DFT results

| Formula | System | Theory | Remark | Result |
|---|---|---|---|---|
| bare wurtzite ZnO(10-10) | recoil ejection of Zn from the surface, kick along the outward normal to the Zn atom, which has 4 Zn-O bonds to the surface and lies 0.84 Å below the highest atom, 1.34 nm² cell at 0 K | r²SCAN | not checked against measurements | vertical dissociation energy for removing a neutral zinc atom at fixed geometry 7.75 eV |
| (10-10) surface of AlN with one OH bonded to each surface Al and one H bonded to each surface N | recoil ejection of NH from the surface, whole NH group kicked along the outward surface normal, 3 N–Al bonds to the surface, group's N atom 2.25 Å below the topmost atom, 0.93 nm² cell, 0 K | RPBE on r2SCAN geometries | not checked against measurements | energy required to fully detach neutral NH without re-optimisation of either fragment 7.12 eV |
| initially bare β-Si3N4(10-10), then modified (2 N replaced by 3 O: 0.8 per nm²) | recoil ejection of O from the surface, kick along the outward normal to the O atom, which has 2 O-Si bonds to the surface and is outermost, 1.32 nm² cell at 0 K | HSE06 on r2SCAN geometries | not checked against measurements | vertical dissociation energy for removing a neutral oxygen atom at fixed geometry 8.27 eV |
| α-quartz SiO2(0001) with 9.7 geminal silanols per nm², then modified (added HF: 1.4 per nm²) | recoil ejection of H2O from the surface, kick along the outward normal to the group H2O as a whole, which has no covalent bonds to the surface and whose H is outermost, 1.44 nm² cell at 0 K | PBEsol on r2SCAN geometries | not checked against measurements | energy required to fully detach neutral H2O without re-optimisation of either fragment 0.75 eV |
| molybdenum (110) (clean starting surface, added nitrogen coverage 4.8 nm⁻²) | recoil ejection of MoN from the surface, MoN with its shared ligands kicked outward normal to the surface, its Mo bonded to 10 surface Mo and 1 surface N atoms, its N atoms making 2 bonds to surface Mo, Mo 0.94 Å under the uppermost atom, 0.84 nm², 0 K | r2SCAN+rVV10 on r2SCAN geometries | the same calculation in r2SCAN missed its lab check on differences between elements' cohesive energies | energy required to fully detach neutral MoN without re-optimisation of either fragment 11.83 eV |
| rearranged form of bare monoclinic HfO2(001), then modified (added HCl: 2.8 per nm²) | recoil ejection of HfCl from the surface, whole HfCl group kicked along the outward surface normal, 5 Hf–O bonds to the surface, group's Hf atom 2.05 Å below the topmost atom, 1.06 nm² cell, 0 K | HSE06 on r2SCAN geometries | not checked against measurements | energy required to fully detach neutral HfCl without re-optimisation of either fragment 19.63 eV |
| 1L MoS2 with 2.9 O_S substitutions per nm² | recoil ejection of MoO2 from the surface, MoO2 with its shared ligands kicked outward normal to the surface, its Mo bonded to 4 surface S atoms and its O atoms making 4 bonds to surface Mo, Mo 1.66 Å under the uppermost atom, 1.40 nm², 0 K | r2SCAN+rVV10 on r2SCAN geometries | not checked against measurements | energy required to fully detach neutral MoO2 without re-optimisation of either fragment 17.58 eV |
| ruthenium (0001) (clean starting surface, added nitrogen coverage 1.3 nm⁻²) | recoil ejection of N from the surface, outermost surface N, 3-fold coordinated to Ru, kicked straight out along the normal, lateral cell area 0.76 nm², 0 K | PBEsol on r2SCAN geometries | the same calculation in r2SCAN missed its lab check on differences between elements' cohesive energies | vertical dissociation energy for removing a neutral nitrogen atom at fixed geometry 7.15 eV |
| (110) surface of GaAs with one OH bonded to each surface Ga and one H bonded to each surface As | recoil ejection of OH from the surface, OH recoiling as a unit along the outward normal, bound to the surface by 1 O–Ga bond, its O initially 0.49 Å below the uppermost atom, 1.35 nm² supercell at 0 K | HSE06 on r2SCAN geometries | not checked against measurements | energy required to fully detach neutral OH without re-optimisation of either fragment 4.19 eV |
| Si0.5Ge0.5(100)-(2×1) with one H per dimer atom and 0.8 Cl per nm² substituted for H | recoil ejection of Cl from the surface, Cl recoil perpendicular to and away from the surface, outermost site, 1 Cl–Si surface bond, cell area 1.22 nm², 0 K | r²SCAN | not checked against measurements | vertical dissociation energy for removing a neutral chlorine atom at fixed geometry 4.16 eV |
| copper (111) (clean starting surface, added hydrogen coverage 1.5 nm⁻²) | recoil ejection of Cu from the surface, outward normal recoil of Cu (9 Cu-Cu, 1 Cu-H surface bonds, depth 0.96 Å below the top atom), cell area 0.66 nm², 0 K | r²SCAN | this method missed its lab check on differences between elements' cohesive energies | vertical dissociation energy for removing a neutral copper atom at fixed geometry 4.82 eV |
| initially bare amorphous InGaZnO4, then modified (O replaced by 2 Br: 0.9 per nm²) | recoil ejection of ZnBr from the surface, kick along the outward normal to the group ZnBr as a whole with ligands that it shared with its neighbours, which has 2 Zn-O, 1 Zn-Br and 1 Br-Zn bonds to the surface and whose Zn lies 1.53 Å below the highest atom, 1.16 nm² cell at 0 K | RPBE on r2SCAN geometries | not checked against measurements; a learned potential made the glass | energy required to fully detach neutral ZnBr without re-optimisation of either fragment 4.88 eV |
| (111)-oriented Si slab terminated with one H per top atom and then given 2.6 Br-for-H substitutions per nm² | recoil ejection of SiBr from the surface, center-of-mass impulse on SiBr along the outward normal, with its Si atom 2.25 Å below the highest atom and 3 Si-Si bonds to the substrate, cell area 1.15 nm², T = 0 K | RPBE on r2SCAN geometries | the same calculation in r2SCAN missed its lab check on differences between elements' cohesive energies | energy required to fully detach neutral SiBr without re-optimisation of either fragment 5.33 eV |
| clean In0.5Ga0.5As(110) surface | recoil ejection of Ga from the surface, Ga recoil perpendicular to and away from the surface, site 0.84 Å below the outermost atom, 3 Ga–As surface bonds, cell area 1.46 nm², 0 K | PBEsol on r2SCAN geometries | not checked against measurements | vertical dissociation energy for removing a neutral gallium atom at fixed geometry 6.08 eV |
| aluminum (100) (clean starting surface, added fluorine coverage 3.1 nm⁻²) | recoil ejection of AlF from the surface, whole AlF group kicked along the outward surface normal, 3 Al–F bonds to the surface, group's Al atom 1.62 Å below the topmost atom, 1.27 nm² cell, 0 K | RPBE on r2SCAN geometries | the same calculation in r2SCAN missed its lab check on differences between elements' cohesive energies | energy required to fully detach neutral AlF without re-optimisation of either fragment 4.58 eV |
| pristine TiN(100) after an uptake of 2.8 H atoms nm⁻² | recoil ejection of TiH from the surface, whole TiH group kicked along the outward surface normal, 5 Ti–N bonds to the surface, group's Ti atom 1.74 Å below the topmost atom, 0.71 nm² cell, 0 K | RPBE on r2SCAN geometries | not checked against measurements | energy required to fully detach neutral TiH without re-optimisation of either fragment 7.80 eV |
| initially bare cubic TaN(100), then modified (added O: 7.8 per nm²) | recoil ejection of O from the surface, outermost surface O, 2-fold coordinated to Ta, kicked straight out along the normal, lateral cell area 0.77 nm², 0 K | r2SCAN+rVV10 on r2SCAN geometries | not checked against measurements; may be of another electronic state than r2SCAN's; r2SCAN probably overstates the slab's magnetism | vertical dissociation energy for removing a neutral oxygen atom at fixed geometry 9.59 eV |
| Ge(100)-(2×1), with one H on each dimer atom | recoil ejection of H from the surface, kick along the outward normal to the H atom, which has 1 H-Ge bond to the surface and is outermost, 1.28 nm² cell at 0 K | r2SCAN+rVV10 on r2SCAN geometries | the same calculation in r2SCAN missed its lab check on differences between elements' cohesive energies | vertical dissociation energy for removing a neutral hydrogen atom at fixed geometry 3.17 eV |
| bare MgO(100) modified by 2:1 F-for-O replacement (2.8/nm²) | recoil ejection of MgF4 from the surface, kick along the outward normal to the group MgF4 as a whole with ligands that it shared with its neighbours, which has 4 F-Mg bonds to the surface and whose Mg is outermost, 1.41 nm² cell at 0 K | RPBE on r2SCAN geometries | not checked against measurements | energy required to fully detach neutral MgF4 without re-optimisation of either fragment 14.22 eV |
| 4H-SiC(0001), with one H on each top Si atom | recoil ejection of SiH from the surface, kick along the outward normal to the group SiH as a whole, which has 3 Si-C bonds to the surface and whose Si lies 1.49 Å below the highest atom, 0.98 nm² cell at 0 K | r2SCAN+rVV10 on r2SCAN geometries | not checked against measurements | energy required to fully detach neutral SiH without re-optimisation of either fragment 10.50 eV |
| tungsten (110) (clean starting surface, added hydrogen coverage 3.5 nm⁻²) | recoil ejection of W from the surface, outward normal recoil of W (10 W-W, 1 W-H surface bonds, depth 1.06 Å below the top atom), cell area 0.85 nm², 0 K | r2SCAN+rVV10 on r2SCAN geometries | the same calculation in r2SCAN missed its lab check on differences between elements' cohesive energies; the free atom's calculated spin isn't the real one's | vertical dissociation energy for removing a neutral tungsten atom at fixed geometry 10.46 eV |
| a-Al2O3 with OH (reconstructed) + 1.8 HF nm⁻² | recoil ejection of AlF2 from the surface, whole AlF2 group kicked along the outward surface normal, 2 Al–O bonds to the surface, group's Al atom 1.68 Å below the topmost atom, 1.11 nm² cell, 0 K | HSE06 on r2SCAN geometries | not checked against measurements; a learned potential made the glass | energy required to fully detach neutral AlF2 without re-optimisation of either fragment 8.46 eV |
| bare anatase TiO2(001) | recoil ejection of O from the surface, kick along the outward normal to the O atom, which has 2 O-Ti bonds to the surface and lies 0.01 Å below the highest atom, 1.28 nm² cell at 0 K | HSE06 on r2SCAN geometries | not checked against measurements | vertical dissociation energy for removing a neutral oxygen atom at fixed geometry 8.13 eV |